First-principles data

α-cristobalite SiO2(101) slab with 4.9 single Si–OH groups per square nanometer of surface, reaction O-InMe2* + tBuOH → O-InMe(OtBu)* + CH4 (co-reactant's ligand exchange; following O-H* + InMe3 → O-InMe2* + CH4; the grafted In is bonded to one O and one OH of the surface), simulation box cross-sectional area: 1.63 nm2 by r²SCAN+rVV10 → In-O distance at the transition state (a bond that the reaction forms) 2.27 Å, H-O distance at the transition state (a bond that the reaction forms) 1.76 Å, H-C distance at the transition state (a bond that the reaction forms) 1.34 Å, O-H distance at the transition state (a bond that the reaction breaks, shorter of two) 0.99 Å, O-H distance at the transition state (a bond that the reaction breaks, longer of two) 1.33 Å, In-C distance at the transition state (a bond that the reaction breaks) 2.36 Å